First-principles data

[rev-vdW-DF2] the reaction CCHCHCC* → CCHCHC* + C* on Ir(211) (remark: the barrier may be too low, as DFT didn't follow the whole path): d(C–C) at the saddle point for the bond being cleaved = 2.39 Å, magnitude of the TS imaginary frequency with the slab atoms held fixed = 31 cm^-1, net atomic Bader charges summed over the adsorbate in the transition state = -0.91 e, E_ZPE(TS) − E_ZPE(IS) = -0.08 eV
[rev-vdW-DF2] C6* (chain) → CCCC* + C2* on Si-terminated TaSi₂(101̄2), chain-C6: a chain of bare carbon atoms: d(C–C) at the saddle point for the bond being cleaved = 2.21 Å, magnitude of the TS imaginary frequency with the slab atoms held fixed = 240 cm^-1, net atomic Bader charges summed over the adsorbate in the transition state = -5.94 e, E_ZPE(TS) − E_ZPE(IS) = -0.09 eV
[rev-vdW-DF2] CH₂CH* → CH₂* + CH* on the Si-terminated (101̄1) surface of hexagonal MoSi₂: d(C–C) at the saddle point for the bond being cleaved = 2.00 Å, magnitude of the TS imaginary frequency with the slab atoms held fixed = 448 cm^-1, net atomic Bader charges summed over the adsorbate in the transition state = -1.86 e, E_ZPE(TS) − E_ZPE(IS) = -0.10 eV
[rev-vdW-DF2] reaction acac* → CH3C(CH)O* + CH3CO* on Mo(110), acac: acetylacetonate: d(C–C) at the saddle point for the bond being cleaved = 1.96 Å, magnitude of the TS imaginary frequency with the slab atoms held fixed = 292 cm^-1, net atomic Bader charges summed over the adsorbate in the transition state = -1.72 e, E_ZPE(TS) − E_ZPE(IS) = -0.05 eV
[rev-vdW-DF2] elementary step CCCCC* → CCCC* + C* on the Ni termination of δ-Ni₂Si(100) in the b < a < c cell setting: d(C–C) at the saddle point for the bond being cleaved = 2.00 Å, magnitude of the TS imaginary frequency with the slab atoms held fixed = 369 cm^-1, net atomic Bader charges summed over the adsorbate in the transition state = -2.12 e, E_ZPE(TS) − E_ZPE(IS) = -0.06 eV
[rev-vdW-DF2] splitting of CCHCHCCHC* into co-products CCHCHC* and CHC* on the (0001) face of ruthenium: d(C–C) at the saddle point for the bond being cleaved = 1.89 Å, magnitude of the TS imaginary frequency with the slab atoms held fixed = 305 cm^-1, net atomic Bader charges summed over the adsorbate in the transition state = -1.49 e, E_ZPE(TS) − E_ZPE(IS) = -0.09 eV
[rev-vdW-DF2] reaction CCCC* → CCC* + C* on Si-terminated C54-TiSi₂(111): d(C–C) at the saddle point for the bond being cleaved = 2.01 Å, magnitude of the TS imaginary frequency with the slab atoms held fixed = 471 cm^-1, net atomic Bader charges summed over the adsorbate in the transition state = -4.36 e, E_ZPE(TS) − E_ZPE(IS) = -0.05 eV
[rev-vdW-DF2] reaction cyclo[CCCHCHCHCH]* → CCHCHCHCHC* on Si-terminated TiSi(210) (axes b < c < a): d(C–C) at the saddle point for the bond being cleaved = 1.90 Å, magnitude of the TS imaginary frequency with the slab atoms held fixed = 389 cm^-1, net atomic Bader charges summed over the adsorbate in the transition state = -1.81 e, E_ZPE(TS) − E_ZPE(IS) = -0.11 eV
[rev-vdW-DF2] dissociation step *CH₂C(CH)CH₂ → *CH₂CCH₂ + *CH on the (110) facet of IrAl terminated by both Al and Ir: d(C–C) at the saddle point for the bond being cleaved = 2.27 Å, magnitude of the TS imaginary frequency with the slab atoms held fixed = 78 cm^-1, net atomic Bader charges summed over the adsorbate in the transition state = -1.14 e, E_ZPE(TS) − E_ZPE(IS) = -0.12 eV
[rev-vdW-DF2] CH₃CH(ads) → CH₃(ads) + CH(ads) on γ-TiAl(110) with Al termination: d(C–C) at the saddle point for the bond being cleaved = 2.14 Å, magnitude of the TS imaginary frequency with the slab atoms held fixed = 574 cm^-1, net atomic Bader charges summed over the adsorbate in the transition state = -1.95 e, E_ZPE(TS) − E_ZPE(IS) = -0.10 eV
[rev-vdW-DF2] carbon-depositing step CCO* → CO* + C* on the (110) face of tungsten: d(C–C) at the saddle point for the bond being cleaved = 1.76 Å, magnitude of the TS imaginary frequency with the slab atoms held fixed = 393 cm^-1, net atomic Bader charges summed over the adsorbate in the transition state = -1.34 e, E_ZPE(TS) − E_ZPE(IS) = -0.04 eV
[rev-vdW-DF2] CHC* dissociation to CH* and C* over Si-terminated tetragonal WSi₂ (112) (remark: a much lower path may exist): d(C–C) at the saddle point for the bond being cleaved = 1.84 Å, magnitude of the TS imaginary frequency with the slab atoms held fixed = 335 cm^-1, net atomic Bader charges summed over the adsorbate in the transition state = -2.96 e, E_ZPE(TS) − E_ZPE(IS) = -0.08 eV